PBEsol on r²SCAN geometries run on MoSi2 in I4/mmm, dissolved Ag, rich limits set by the pure elements or spontaneous vacancies, ignoring other compounds (remark: the same calculation in r2SCAN missed its lab check; may not be converged with the cell's size; this route is in doubt) finished: activation energy for Mo-vacancy-mediated diffusion at equilibrium under Mo-rich conditions, referenced to the most stable site = 11.94 eV, equilibrium activation energy for diffusion by the Si vacancy mechanism, relative to its most stable site (Mo-rich limit) = 2.68 eV, equilibrium activation energy for diffusion by the Mo vacancy mechanism, relative to its most stable site (Si-rich limit) = 8.09 eV, activation energy for Si-vacancy-mediated diffusion at equilibrium under Si-rich conditions, referenced to the most stable site = 4.24 eV